Calculated properties

Formula  Symmetry  Method  Result
Ba2CuZnFe2F14  C2/c  HSE06  theoretical smallest valence-to-conduction band separation at the same k-point 5.07 eV
TlPuH2Br8  P-1  r2SCAN+rVV10  elastic stiffness C44 5.0 GPa; elastic stiffness C55 4.2 GPa; elastic stiffness C66 3.8 GPa; elastic stiffness C14 -0.3 GPa; elastic stiffness C15 1.8 GPa; elastic stiffness C16 1.0 GPa
TiVC2  P63/mmc  r2SCAN  B_0 281 GPa
La3AlTiS7  P63  r2SCAN shifted to the HSE06 gap  theoretical energy difference ΔE (absorption onset minus band gap) 0.05 eV; direct absorption edge (α = 10 μm⁻¹) 1.30 eV; direct contribution to the absorption coefficient at 589 nm 0.36 per μm; ideal solar conversion efficiency of a 0.5 micron thick PV cell without phonon-assisted absorption 25.9 %